formula, symmetry, system, theory, conduction band minimum below the vacuum level [eV]
K₂Pd₃Te₄, #69, "(001) facet, thickness t = 6.7 Å", HSE06 hybrid DFT, 2.65
AuBr₆Cs₂Cu, #139, "(100) facet, thickness t = 11.3 Å", DFT (PBEsol), 5.26